Relaxed structures from a DFT study of Cu(P(CH3)3)(acac) adsorbed on Al-terminated θ-CuAl2(001) precovered with 5.5 C2H5 per nm²

They can include metastable forms and reference structures, such as a clean host or a free molecule. Learned potentials proposed many of the starting structures, and made any amorphous part.

A slab (Al80C28Cu31H66O2P), relaxed in rev-vdW-DF2 with the first 60 atoms held:
208
Lattice="13.5152 0 0 0 13.5152 0 0 0 30" pbc="T T F"
Al 2.275 0.068 6
Al 5.474 0.428 6
Al 13.447 2.275 6
Al 3.131 2.635 6
Al 7.681 2.771 6
Al 10.88 3.131 6
Al 5.338 4.978 6
Al 8.537 5.338 6
Al 13.087 5.474 6
Al 2.771 5.834 6
Al 10.744 7.681 6
Al 0.428 8.041 6
Al 4.978 8.177 6
Al 8.177 8.537 6
Al 2.635 10.384 6
Al 5.834 10.744 6
Al 10.384 10.88 6
Al 0.068 11.24 6
Al 8.041 13.087 6
Al 11.24 13.447 6
Cu 0 0 7.218
Cu 9.461 1.352 7.218
Cu 5.406 2.703 7.218
Cu 1.352 4.055 7.218
Cu 10.812 5.406 7.218
Cu 6.758 6.758 7.218
Cu 2.703 8.109 7.218
Cu 12.164 9.461 7.218
Cu 8.109 10.812 7.218
Cu 4.055 12.164 7.218
Al 3.987 0.924 8.435
Al 7.186 1.284 8.435
Al 11.736 1.419 8.435
Al 1.419 1.779 8.435
Al 9.393 3.627 8.435
Al 12.591 3.987 8.435
Al 3.627 4.122 8.435
Al 6.826 4.482 8.435
Al 1.284 6.33 8.435
Al 4.482 6.69 8.435
Al 9.033 6.826 8.435
Al 12.232 7.186 8.435
Al 6.69 9.033 8.435
Al 9.889 9.393 8.435
Al 0.924 9.529 8.435
Al 4.122 9.889 8.435
Al 12.096 11.736 8.435
Al 1.779 12.096 8.435
Al 6.33 12.232 8.435
Al 9.529 12.591 8.435
Cu 0 0 9.653
Cu 9.461 1.352 9.653
Cu 5.406 2.703 9.653
Cu 1.352 4.055 9.653
Cu 10.812 5.406 9.653
Cu 6.758 6.758 9.653
Cu 2.703 8.109 9.653
Cu 12.164 9.461 9.653
Cu 8.109 10.812 9.653
Cu 4.055 12.164 9.653
Al 5.33 5.015 10.733
Al 2.806 5.839 10.738
Al 11.229 13.339 10.656
Al 7.715 2.805 10.793
Al 10.878 3.153 10.847
Al 8.555 5.401 10.831
Al 0.43 8.036 10.783
Al 5.015 8.143 10.845
Al 5.878 10.716 10.759
Al 10.375 10.813 10.787
Al 5.523 0.436 10.876
Al 13.46 2.276 10.852
Al 3.114 2.619 10.91
Al 13.058 5.428 10.906
Al 10.661 7.707 10.858
Al 2.583 10.442 10.863
Al 0.04 11.26 10.91
Al 8.014 13.066 10.904
Al 2.279 0.064 10.972
Al 8.138 8.531 10.965
Cu 9.392 1.337 12.109
Cu 5.443 2.731 12.062
Cu 2.777 8.163 12.074
Cu 12.143 9.524 12.086
Cu 4.101 12.212 12.104
Cu 1.306 4.053 12.214
Cu 10.813 5.418 12.194
Cu 6.728 6.834 12.235
Cu 8.196 10.768 12.154
Cu 0.05 13.46 12.163
Al 11.764 1.449 12.833
Al 3.748 4.42 12.891
Al 6.921 4.446 12.918
Al 4.41 9.859 12.857
Al 9.922 12.578 12.898
Al 12.336 7.253 13.006
Al 4.04 1.003 13.121
Al 1.429 6.393 13.056
Al 0.872 9.405 13.134
Al 6.345 12.101 13.152
Al 1.238 1.849 13.344
Al 9.509 3.491 13.364
Al 1.957 12.017 13.383
Al 7.252 1.663 13.483
Al 8.831 6.199 13.516
Al 4.463 6.903 13.535
Al 10.167 9.967 13.46
Al 12.724 4.37 13.585
Al 6.962 9.094 13.598
Al 12.504 11.762 13.649
O 11.973 2.748 14.145
H 10.382 7.972 14.917
H 10.518 0.658 14.981
C 10.707 2.85 14.967
Cu 0.384 7.663 14.974
H 2.942 10.422 14.968
H 13.309 1.021 15.106
C 3.983 1.513 15.077
H 4.69 3.585 15.06
C 6.655 12.329 15.128
O 12.705 5.151 15.229
C 10.59 9.021 15.189
H 11.692 9.087 15.208
C 0.822 1.378 15.264
H 2.935 3.43 15.295
H 8.528 11.24 15.32
C 2.418 11.356 15.273
H 8.724 13.001 15.285
H 4.95 1.095 15.396
H 6.522 3.058 15.379
H 2.779 6.651 15.361
H 5.389 9.574 15.365
H 1.385 0.455 15.474
C 7.253 2.237 15.463
H 8.22 2.763 15.477
C 3.907 2.963 15.526
C 8.657 6.524 15.488
C 3.804 7.072 15.466
H 6.003 7.955 15.459
C 6.322 9.005 15.546
H 6.02 11.532 15.546
H 6.217 13.27 15.479
H 3.221 0.927 15.592
H 8.309 7.558 15.613
H 3.662 8.156 15.603
C 8.075 12.186 15.647
C 10.553 1.516 15.676
H 6.773 5.422 15.718
H 1.468 11.004 15.702
C 12.467 11.536 15.683
H 12.858 10.51 15.815
H 11.377 11.448 15.814
H 9.661 6.478 15.923
H 4.174 12.497 15.896
C 10.815 3.892 15.996
C 11.7 4.899 16.113
H 0.525 3.335 16.224
C 7.736 5.57 16.235
H 9.634 1.492 16.273
H 8.187 4.577 16.339
C 3.269 12.057 16.328
H 11.401 1.372 16.365
C 0.844 2.311 16.476
H 8.925 9.54 16.482
H 4.05 3.058 16.619
C 9.993 9.343 16.552
H 4.433 5.347 16.654
C 4.476 6.446 16.684
C 7.072 1.602 16.845
H 10.066 3.807 16.786
H 5.529 6.725 16.776
H 8.128 12.205 16.752
C 12.99 12.407 16.825
H 0.565 12.524 16.821
H 2.721 12.865 16.838
H 12.563 13.416 16.808
H 1.842 2.375 16.931
H 11.665 6.886 16.855
H 6.072 1.17 16.999
C 6.701 9.242 17.01
H 10.456 10.235 16.999
H 7.802 0.809 17.056
H 3.604 11.357 17.115
H 3.074 8.937 17.249
H 7.084 10.254 17.203
H 0.162 1.949 17.266
H 7.505 5.934 17.254
C 11.594 5.861 17.25
P 0.793 8 17.251
H 10.117 8.512 17.268
H 7.446 8.522 17.378
H 0.883 5.548 17.461
H 7.2 2.374 17.626
H 4.013 6.764 17.634
H 5.806 9.117 17.646
H 1.837 10.139 17.698
H 10.633 5.751 17.771
C 2.152 9.096 17.819
H 12.713 11.969 17.803
H 12.392 5.72 17.989
H 12.753 9.719 17.974
H 2.324 6.328 18.136
C 1.234 6.397 18.059
C 13.009 8.717 18.344
H 12.098 8.116 18.375
H 2.34 8.901 18.886
H 0.806 6.345 19.071
H 13.418 8.807 19.362

A slab (Al80C28Cu31H66O2P), relaxed in rev-vdW-DF2 with the first 60 atoms held:
208
Lattice="13.5152 0 0 0 13.5152 0 0 0 27.5" pbc="T T F"
Al 2.275 0.068 6
Al 5.474 0.428 6
Al 13.447 2.275 6
Al 3.131 2.635 6
Al 7.681 2.771 6
Al 10.88 3.131 6
Al 5.338 4.978 6
Al 8.537 5.338 6
Al 13.087 5.474 6
Al 2.771 5.834 6
Al 10.744 7.681 6
Al 0.428 8.041 6
Al 4.978 8.177 6
Al 8.177 8.537 6
Al 2.635 10.384 6
Al 5.834 10.744 6
Al 10.384 10.88 6
Al 0.068 11.24 6
Al 8.041 13.087 6
Al 11.24 13.447 6
Cu 0 0 7.218
Cu 9.461 1.352 7.218
Cu 5.406 2.703 7.218
Cu 1.352 4.055 7.218
Cu 10.812 5.406 7.218
Cu 6.758 6.758 7.218
Cu 2.703 8.109 7.218
Cu 12.164 9.461 7.218
Cu 8.109 10.812 7.218
Cu 4.055 12.164 7.218
Al 3.987 0.924 8.435
Al 7.186 1.284 8.435
Al 11.736 1.419 8.435
Al 1.419 1.779 8.435
Al 9.393 3.627 8.435
Al 12.591 3.987 8.435
Al 3.627 4.122 8.435
Al 6.826 4.482 8.435
Al 1.284 6.33 8.435
Al 4.482 6.69 8.435
Al 9.033 6.826 8.435
Al 12.232 7.186 8.435
Al 6.69 9.033 8.435
Al 9.889 9.393 8.435
Al 0.924 9.529 8.435
Al 4.122 9.889 8.435
Al 12.096 11.736 8.435
Al 1.779 12.096 8.435
Al 6.33 12.232 8.435
Al 9.529 12.591 8.435
Cu 0 0 9.653
Cu 9.461 1.352 9.653
Cu 5.406 2.703 9.653
Cu 1.352 4.055 9.653
Cu 10.812 5.406 9.653
Cu 6.758 6.758 9.653
Cu 2.703 8.109 9.653
Cu 12.164 9.461 9.653
Cu 8.109 10.812 9.653
Cu 4.055 12.164 9.653
Al 2.821 5.793 10.728
Al 13.405 2.26 10.803
Al 10.857 3.131 10.798
Al 13.082 5.493 10.805
Al 10.767 7.7 10.835
Al 0.4 8.026 10.797
Al 8.161 8.54 10.827
Al 2.679 10.402 10.809
Al 10.372 10.881 10.827
Al 0.119 11.252 10.795
Al 11.225 13.471 10.807
Al 2.292 0.039 10.853
Al 5.421 0.443 10.934
Al 3.159 2.629 10.877
Al 7.697 2.817 10.858
Al 5.414 4.964 10.889
Al 8.534 5.334 10.872
Al 4.996 8.232 10.869
Al 5.855 10.746 10.941
Al 8.057 13.058 10.911
Cu 9.48 1.353 12.137
Cu 1.357 4.04 12.091
Cu 10.846 5.442 12.102
Cu 2.659 8.156 12.061
Cu 12.143 9.477 12.115
Cu 8.185 10.783 12.149
Cu 13.507 13.503 12.122
Cu 6.739 6.781 12.201
Cu 4.078 12.16 12.211
Cu 5.374 2.759 12.255
Al 4.212 6.543 12.947
Al 11.812 11.869 12.933
Al 7.182 1.235 13.027
Al 1.614 1.692 12.961
Al 12.584 3.83 12.97
Al 1.178 6.363 12.973
Al 9.196 7.011 12.981
Al 0.882 9.729 12.972
Al 9.858 3.536 13.315
Al 6.441 12.157 13.332
Al 11.699 1.232 13.41
Al 3.494 10.09 13.417
Al 12.139 7.288 13.452
Al 7.357 8.903 13.499
Al 4.25 0.815 13.553
Al 3.343 3.929 13.604
Al 10.112 9.645 13.577
Al 1.766 12.426 13.567
Al 9.188 12.718 13.623
Al 6.02 4.775 13.653
H 7.98 3.448 14.997
H 4.786 8.722 15.013
C 9.076 3.441 15.134
C 4.018 9.481 15.224
H 12.049 5.707 15.321
H 12.824 9.924 15.327
H 12.224 11.592 15.31
C 11.795 1.01 15.403
H 9.302 2.407 15.442
C 11.968 6.808 15.413
C 4.593 0.676 15.535
C 2.796 3.67 15.545
H 0.817 4.606 15.481
H 7.885 6.839 15.511
H 2.428 8.025 15.536
C 7.39 8.975 15.49
C 10.64 10.081 15.488
H 12.322 0.062 15.586
H 5.992 2.358 15.638
H 2.389 2.65 15.637
C 1.792 12.251 15.579
C 6.072 4.979 15.67
H 10.934 6.993 15.742
H 4.54 10.295 15.749
H 2.846 11.959 15.727
H 10.763 0.854 15.757
H 0.011 2.273 15.815
H 9.382 5.485 15.838
H 5.512 7.092 15.753
H 7.955 9.879 15.762
C 12.05 10.587 15.751
H 1.211 11.333 15.767
Cu 7.87 12.482 15.811
H 4.641 13.123 15.8
H 6.389 9.152 15.897
H 9.908 10.805 15.886
H 6.73 0.794 15.965
H 3.677 1.07 15.999
H 11.986 3.113 15.978
H 7.111 5.109 15.993
H 2.108 5.709 15.985
H 4.152 5.984 15.985
C 5.806 1.387 16.115
H 5.732 4.04 16.125
C 1.757 4.667 16.056
H 0.479 7.293 16.104
C 8.018 7.739 16.13
C 2.927 8.844 16.081
H 10.476 9.165 16.075
C 12.485 2.148 16.152
H 3.696 3.689 16.181
C 9.486 4.455 16.199
C 5.22 6.131 16.198
H 1.638 0.823 16.277
H 9.097 7.868 16.287
H 2.145 9.562 16.372
H 10.537 4.338 16.496
C 12.956 7.303 16.468
C 1.4 13.316 16.603
H 12.733 8.329 16.789
H 12.264 10.696 16.83
O 6.293 11.768 16.82
H 0.322 13.291 16.811
H 3.343 8.413 17.009
H 8.879 4.37 17.117
H 1.496 4.489 17.115
H 7.572 7.51 17.112
H 5.718 1.561 17.204
H 12.522 1.983 17.245
H 10.04 2.007 17.35
H 5.324 6.243 17.293
H 12.925 6.669 17.371
H 3.709 11.413 17.415
H 11.31 12.955 17.579
H 1.917 13.158 17.565
H 8.295 2.203 17.663
P 8.919 13.355 17.733
C 5.82 11.102 17.812
C 9.198 1.647 17.948
O 8.727 10.317 17.967
C 4.423 11.514 18.244
C 10.527 12.686 18.299
H 10.447 11.594 18.377
H 4.441 12.582 18.518
C 7.818 9.73 18.595
C 6.435 10.083 18.554
H 6.887 0.157 19.01
H 9.416 1.842 19.01
H 4.059 10.932 19.1
H 9.104 8.103 19.174
C 7.827 13.131 19.188
H 5.792 9.576 19.276
H 10.776 13.118 19.281
H 7.596 12.077 19.361
C 8.219 8.623 19.563
H 7.41 7.903 19.749
H 8.324 0.041 20.073
H 8.497 9.077 20.529
